Simulation summary

In the lab, Mg2GeO4 (spinel, Fd-3m) shows a shear modulus of 110 GPa (single crystal, 298 K). Calculations on Mg2GeO4 (I-42d) with PBEsol yield a VRH shear modulus G of 34.12 GPa, a Young's modulus (Voigt–Reuss–Hill average) of 87.16 GPa, an elastic stiffness c11 of 89.00 GPa, an elastic stiffness c12 of 66.57 GPa and an elastic stiffness c13 of 44.10 GPa.
Calculations on Y2S2Se (#166) (on the lattice of Bi2S2Se) with r2SCAN+D3(BJ) yield a VRH shear modulus G of 13.82 GPa, a Young's modulus (Voigt–Reuss–Hill average) of 35.00 GPa, an elastic stiffness c11 of 95.93 GPa, an elastic stiffness c12 of 26.82 GPa and an elastic stiffness c13 of 5.98 GPa.